Calculated properties

H-saturated Ge(110) (one H bonded to each top Ge atom) after 1.5 HCl per nm² have been adsorbed, 1.36 nm² cell / HSE06//r2SCAN+rVV10 (remark: a rebuilt layer, which a real surface needn't reach; r2SCAN+rVV10 missed its lab check on level shifts) / valence-band maximum (VBM) of the upper half-slab on the absolute vacuum scale -5.07 eV / CBM of the slab's upper half vs. vacuum -3.57 eV
low quartz (silicon(IV) oxide), defect pair of zirconium substituting for silicon and zirconium substituting for silicon (ZrSi–ZrSi), charge -1, spin 1/2, about C1 symmetry, nucleus: O with 1 Si at 1.58 Å and 1 Zr at 1.97 Å, 3.69 Å from the atom with the most spin / r2SCAN on HSE06 geometries (remark: a lower, rearranged state exists; in a test radical the isotropic part was over 25% off the all-electron value) / ¹⁷O A_iso -25.1 MHz / ¹⁷O dipolar hyperfine coupling T (A∥ = a_iso + 2T) -3.48 MHz
the reaction SiCl2CH3* → CH3* + SiCl2* on Si/Ti-terminated C54-TiSi2(131) (axes a < b < c) / harmonic transition-state theory on rev-vdW-DF2 (remark: this method missed its lab check on barriers) / log10 of the rate constant of the forward reaction in s⁻¹ at 200 °C -5.5 / log10 of the rate constant of the forward reaction in s⁻¹ at 300 °C -2.3 / log10 of the rate constant of the forward reaction in s⁻¹ at 400 °C -0.1 / log10 of the reverse rate coefficient in s⁻¹ per surface site at 300 °C, for unit coverages of the reacting species -2.3
[Fe(C6H6O7)(H2O)3] in water, octahedral, quintet, ligand bound by 1 alcohol OH and 2 carboxyl O, protonated at carboxyl O and coordinated alcohol O; ligand, in any protonation state: citrate / ωB97M-V/SMD//B3LYP-D4 with no outer waters / minimum Wiberg bond order between Fe and a carboxyl O of the ligand 0.17 / largest Wiberg index of the Fe–O bonds to carboxyl donor atoms 0.24 / Fe–OH (ligand alcohol) Wiberg bond order 0.12 / Fe–O(water) Wiberg bond order 0.15
wurtzite cadmium(II) selenide, niobium substituting for cadmium (NbCd) / DD-RSH-CAM (remark: a further charge may be stable) / most positive stable charge state 3 e / lowest value of q among the stable charge states 0.00 e
bare Mo(110) surface, band of the W-C stretch of C bonded to O and W (mixed with the skeletal bend at C bonded to O and W; 2 modes per cell) at the reacting site after the step W(CO)6 → W(CO)5* + CO*, 1.1 nm² cell / rev-vdW-DF2 (remark: not checked against measurements; the product may have lower forms) / I_IR per cell (E ⊥ surface) 9.6 km/mol
hydroxylated anatase TiO2 (001) facet with 4.7 singly coordinated OH groups per nm², N atom (in C11H24N3Zr; bonded to H, 2 C and Zr) of reacted ZrCp(NMe2)3 (turned into C11H24N3Zr (with H from the slab, on O)), coverage 0.78 per nm² / r2SCAN ΔSCF on r2SCAN+rVV10 geometries (remark: its lab check passed, but had no case like this; the real surface's full reconstruction is left out; other products may be lower) / E_B(N 1s) (adsorbate-free surface E_vac = 0, calibrated to one experimental line) 405.09 eV
indium zinc oxide (amorphous, 1 In per 3 Zn), O atom (bonded to 1 In and 3 Zn; to 1 In and 4 Zn without the defect; 3.22 Å from the defect) at an O vacancy with one H 3.9 Å away (charge -1; as H on metal; the missing O was bonded to 1 In and 3 Zn; the metals nearest to the vacant site are Zn at 1.5 Å, Zn at 1.7 Å, Zn at 1.8 Å, Zn at 2.6 Å and Zn at 2.9 Å) / HSE06 on r2SCAN geometries (remark: such values missed their lab check; a learned potential made the glass; metals trap two of the electrons, and in HSE06 such forms are almost never as stable as charge +1) / C_Q(¹⁷O) -3.50 MHz
layered hexagonal (held flat) AlN with Mg on 25% of the cation sites and Hf on 25% of the cation sites, with the dopants filling whole columns along c, stress-free, Al24Mg12Hf12N48 cell / r2SCAN+rVV10 / volume per cation 22.71 Å³ / ratio of lattice constants c/a 1.276
Ta(CH3)Cl2* on the N-terminated ε-TaN(10-11) surface / optB88-vdW//rev-vdW-DF2 (remark: the same calculation in rev-vdW-DF2 missed its lab check) / formation energy w.r.t. Ta(s) + CH4(g) + HCl(g) + H2(g) -3.95 eV
gallium zinc oxide (amorphous, 2 Ga per 1 Zn), O atom (bonded to 1 Ga and 2 Zn; 3.37 Å from the defect) at interstitial H (charge +1; as a hydroxyl; nearest metals Ga at 2.3 Å, Ga at 2.4 Å, Ga at 2.6 Å, Zn at 2.6 Å and Zn at 3.0 Å) / LAK on r2SCAN geometries (remark: such values missed their lab check; a learned potential made the glass) / C_Q(¹⁷O) 4.15 MHz
hydroxylated α-Al2O3(1-102), with 4.1 terminal OH and 4.1 bridging OH per nm², band of the antisymmetric Si-C stretch of CH3 bonded to Si (mixed with the rock of CH3 bonded to Si; one mode per cell) at the reacting site after the step O-H* + SiMe3(NMe2) → O-SiMe3* + HNMe2, 1.2 nm² cell / PBEsol (remark: the product may have lower forms) / mean bond distance of the stretching bonds 1.872 Å
sphalerite zinc monoselenide, selenium-on-zinc antisite defect (SeZn), net spin 1 μB at charge +1 and 0 μB at charge 0 / HISS (remark: such barriers missed their lab check, and real ones can be far lower) / Marcus barrier for electron capture in charge state +1 1.44 eV / Marcus hole-capture barrier, q = 0 0.01 eV
bare Pt(111), surface Pt atom (bonded to 9 Pt, and to C of the adsorbate; 0.2 Å above the adsorbate-free surface's top heavy atom; one of 2 alike) beside reacted GaMe3 (split into CH3Ga (on Pt) and 2 × CH3 (on Pt)), coverage 0.94 per nm² / RPBE ΔSCF on r2SCAN+rVV10 geometries (remark: its lab check passed, but had no case like this; other products may be lower) / Pt 4f7/2 binding energy (referenced to the Fermi level, calibrated to one measured line) 71.44 eV / ΔBE(Pt 4f7/2) vs. the substrate peak 0.38 eV
indium gallium oxide (amorphous, 1 In per 5 Ga), O atom (bonded to 3 Ga; 3.16 Å from the defect) at an O vacancy (charge 0; the missing O was bonded to 3 Ga; nearest metals Ga at 1.5 Å, Ga at 1.6 Å, Ga at 2.3 Å, In at 3.5 Å and Ga at 3.7 Å) / HSE06 on r2SCAN geometries (remark: such values missed their lab check; a learned potential made the glass) / C_Q(¹⁷O) 4.70 MHz
N_O near the a-HfO2/a-SiO2 interface, 0.7 Å into the amorphous HfO2 from interface 1, at a site bonded to 1 Hf + 1 Si / HISS (remark: one site in one model; the same calculation in HSE06 missed its lab check) / Hubbard U of the defect level, U_eff, with q = 0 as the middle charge state 0.17 eV
the reaction MoO2Br2* → MoO2Br* + Br* on Si-terminated Mo3Si(110) precovered with 7.4 Cl per nm², 1.35 nm² cell / optB88-vdW//rev-vdW-DF2 (remark: the same calculation in rev-vdW-DF2 missed its lab check on clean surfaces' barriers; the layer rearranges into a higher form than its reference, and a lower one may exist; the barrier may be far too high, as the top wasn't joined to the reactant; no saddle, as the path falls straight to the products) / peak energy of the proposed reaction pathway with respect to the adsorbed reactant 0.91 eV / barrier along the proposed path, relative to the gas-phase reactant -0.55 eV
Aurivillius-phase strontium bismuth tantalum oxide (space group No. 36), molybdenum substituting for tantalum (MoTa) / DD-RSH-CAM / nearest-neighbour Mo–O distance, charge state +1 1.74 Å / displacement of Mo from the lattice site in charge state +1 0.06 Å / nearest-neighbour Mo–O distance, charge state 0 1.73 Å / displacement of Mo from the lattice site in charge state 0 0.03 Å / nearest-neighbour Mo–O distance, charge state -1 1.90 Å / displacement of Mo from the lattice site in charge state -1 0.02 Å
a shorted capacitor of polar (Pca21) Hf0.5Zr0.5O2 (001) between O-ended RuO2(100) electrodes, 8 cation planes thick, ordered alloy, rutile RuO2 strained to fit the film, abrupt single-domain model, polarization counted from cubic fluorite, with 1/2 O added and 1/2 H added for each outermost cation at its top interface, at the bottom electrode / LDA on r2SCAN+rVV10 geometries (remark: the same calculation in r2SCAN+rVV10 missed its lab check; sensitive to spin; includes any change in the interface's bonding) / change in the interfacial barrier E_C − E_F on ferroelectric switching (P away from minus toward the electrode) 1.40 eV
beta-gallium sesquioxide (space group No. 12), defect pair of a missing oxygen atom and carbon substituting for oxygen (VO–CO), on the O site with 3 Ga neighbours at a mean 1.91 Å and the O site with 4 Ga neighbours at a mean 2.01 Å, net spin 0 μB at charge 0 and 1 μB at charge -1 / r2SCAN + one-dimensional multiphonon theory with HSE06 coupling (remark: one charge is never the lowest (negative U); one vibration describes it poorly; from an extrapolated curve; such values missed their lab check badly, and real capture can be far faster) / direct MPE electron capture cross section at room temperature (initial charge 0) 4.9e-23 cm²
interstitial C near the SiO2/4H-SiC interfaces on both polar faces (model 3), 1.9 Å into the 4H-SiC from interface 1, the Si face, (0001), of 4H-SiC against SiO2, bonded to 1 C + 2 Si at charge +2, bonded to 4 Si at charge -2, Fermi level at the VBM of 4H-SiC, against graphite / HISS (remark: one site in one model; the defect moves or rebonds away from this site; its depth differs with its charge; not checked against measurements) / formation energy (q = -1) 8.26 eV / formation energy (q = -2) 11.71 eV
excess Ir atom in non-crystalline WO3, mean over cells' lowest sites / DD-PBE0 on r2SCAN geometries (remark: not checked against measurements; a learned potential made the glass; charge or spin leaves the guest in some cells; an electronic state is unsure) / E(+/2+) - E_VBM 3.99 eV
6-atom Co cluster on the bare α-MoO3(010) surface, unreacted with the surface / PBEsol (remark: the same calculation in r2SCAN+rVV10 missed its lab check; an atom lies within the surface; may include a change of the surface itself; the flat form isn't level) / relative energy of the upright or heaped isomer with respect to the flat-lying isomer -0.17 eV
Si(SiH3)2F-SiH3 + ClO⁻ reaction in water (Si–Si bond oxidation, silicon cluster model), 3 further explicit waters, etchant at 1 mol/L, an alternative to the lowest path found, multistep oxidation / PBE0-D3(BJ)/SMD//B3LYP-D4 (remark: this method missed its lab check; rough, as a constrained structure stands in for a saddle; only the oxidant's O transfer was searched, and its Cl transfer may be much faster) / ΔG‡ at 25 °C (maximum rise in G from the reactants or any prior minimum) 45.1 kJ/mol